First-principles data

SrPtF (R-3m) | BLYP | calculated bandgap energy: 0.00 eV
ordered In₀.₅Ga₀.₂₅Al₀.₂₅S (I-4) | GW (G0W0@HSE06) | calculated bandgap energy: 2.56 eV
Ag₂CdSiSeTe₃ (Cm), ε_biax = -3.6% in the (100) plane | HISS | calculated bandgap energy: 1.56 eV
ZrCl4 (I-42m) | r2SCAN+D3(BJ) | calculated bandgap energy: 4.69 eV
full-Heusler VNi₂Sn | PBEsol+SOC | calculated bandgap energy: 0.00 eV
RaSr₂Se₃ (P-3m1), +2% (11-20) biaxial strain, out-of-plane dimension fixed | HSE06 | calculated bandgap energy: 3.03 eV
BFCl₂ (Cmcm) | RS-DDH | calculated bandgap energy: 9.84 eV
Na2GeTeO6 (R-3) | CAM-B3LYP+SOC | calculated bandgap energy: 5.66 eV
CaZrBi₂ (R-3m), ε_[1-100] = +1.2%, uniaxial | HSE06 | calculated bandgap energy: 0.00 eV
V2Ir3Mg (P4/mmm) | PBEsol | calculated bandgap energy: 0.00 eV
KTlTeSe4 (Cm), +2.4% biaxial strain in the (001) plane, other dimensions held | MN12-SX | calculated bandgap energy: 1.54 eV
TaNb2W2V (Cmmm) | HSE06 | calculated bandgap energy: 0.00 eV